Computed values

Task: estimate the PET-MAD-S 1.6 (machine-learned potential) result for Hf5Ti3Mo6 (Pm).
Answer: volume 18 Å³ per atom

Task: estimate the HISS result for the (010) surface plane of ordered In0.6Al0.4P0.8As0.2 (Imm2) (4.1 Å thin film).
Answer: ionization potential 5.9 eV

Q: What does LDA give for the (001) surface of ScRu4Sn6 (I-42m) (4.9 Å film)?
A: The work function is 4.5 eV.

Q: What does r2SCAN+rVV10+SOC give for Bi substituting for As (6-fold site) in Zn4As2Se (Cmcm) (1 in 8) (remark: doubtful: it includes the strain energy of another functional's geometry)?
A: The substitution energy is 1.3 eV.

Task: estimate the SCAN+rVV10 result for ordered AtBr0.5Cl2.5 (Cm).
Answer: volume 31 Å³ per atom

Q: What does HSE06 give for Zn_Si^0 (8-fold site) in scandium platinum zinc silicide (Sc2Pt4ZnSi3) (P-4m2) (30-atom supercell, referenced to the pure elements) (remark: doubtful: it includes the strain energy of another functional's geometry)?
A: The formation energy is 0.6 eV.

Q: What does r2SCAN give for Ta8VCr3Fe4 intermetallic (P4/mmm) (remark: doubtful: the cells may be in different spin or electronic states, so their differences needn't come from the stated change)?
A: The energy of mixing from Ta2CrFe and Ta2VFe in the Pm-3m structure is -1.783 meV/atom.

Q: What does HSE06 give for the (110) surface plane of yttrium nickel fluoride (Y2NiF8) (C2/m) (5.5 Å thin film)?
A: The ionization potential is 7.9 eV.

Q: What does PBEsol give for Ca2NF (calcium nitride fluoride) (Fd-3m)?
A: The formation energy is -2.1 eV per atom.

Q: What does MN12-SX give for Ga2Al3P2Sb3 (R3m)?
A: The theoretical widest gap near the Fermi level is 1.050 eV and the theoretical gap between filled and empty levels is 1.050 eV.

Task: estimate the LDA result for BaPd2InAl (P4/nmm) (remark: doubtful: it includes the strain energy of another functional's geometry).
Answer: formation energy -0.7 eV per atom

Q: What does HSE06 give for P_Se (site 3 of 3) in La6GeSe5 (C2/m) (substituted fraction x = 1/15)?
A: The substitution energy is 0.6 eV.

Task: estimate the r2SCAN result for P substituting for As in AgIn3As2S2 (P-4m2) (1 in 8).
Answer: substitution energy 0.0 eV

Task: estimate the PBEsol result for zirconium gold gallium nitride (Zr4AuGaN2) (P-6m2).
Answer: bulk modulus 164 GPa

Task: estimate the PET-OMAD-S (machine-learned potential) result for AgCuSn intermetallic (I4/mmm).
Answer: bulk modulus 88 GPa

Task: estimate the HSE06 result for the (110) surface plane of PdAsO4 (I41md) (6.9 Å thin film).
Answer: theoretical band gap 0.0 eV

Task: estimate the r2SCAN result for S_P (4-fold site) in yttrium iridium copper phosphide (Y2Ir4CuP3) (P-4m2) (substituted fraction x = 1/12).
Answer: lattice constant a 4.035 Å, lattice constant c 9.840 Å, mean distance from the doped site to its 4 nearest neighbours 2.424 Å and change in volume per atom 0.099 %

Task: estimate the SevenNet-l3i5 (machine-learned potential) result for Y3MgZnGa intermetallic (Cm).
Answer: elastic Debye temperature 228.3 K

Task: estimate the r2SCAN result for the (11-20) surface plane of magnesium vanadium aluminum carbide (MgV4AlC2) (P-6m2) (4.4 Å thin film).
Answer: theoretical band gap 0.0 eV

Task: estimate the rev-vdW-DF2 result for the (110) surface plane of strontium platinum hydride (Sr2PtH6) (Cmce) (5.1 Å thin film) (remark: doubtful: it includes the strain energy of another functional's geometry).
Answer: surface energy 0.7 J/m²

Q: What does LDA give for a slab cut parallel to the (11-20) plane of barium strontium copper germanide (BaSrCuGe) (thickness: approx. 9 Å, indexing: ordered cell)?
A: The work function is 2.9 eV.

Task: estimate the SOGGA result for LaYAg2 intermetallic (Fm-3m) (remark: doubtful: it includes the strain energy of another functional's geometry).
Answer: formation energy -0.2 eV per atom

Q: What does HSE06 give for Ga_Ir^0 in BaCaIrGa intermetallic (R3m) (28-atom supercell, referenced to the pure elements) (remark: doubtful: it includes the strain energy of another functional's geometry)?
A: The formation energy is 0.4 eV.

Q: What does PET-MAD-S 1.6 (machine-learned potential) give for V_Zn^0 (site 1 of 2) in MgAgZn2 intermetallic (I-4m2) (32-atom supercell, referenced to the pure elements)?
A: The formation energy is 0.7 eV.